crystal  space group  theory  result
V2Cu3Bi4O14 (001)  #2  r2SCAN+U  surface energy γ 0.59 J/m²
AgPSe  #62  r2SCAN meta-GGA  density ρ 5.29 g/cc; ΔE vs. competing phases 62 meV per atom; E_coh 3.01 eV per atom; DOS(E_F) 0.13 per eV per atom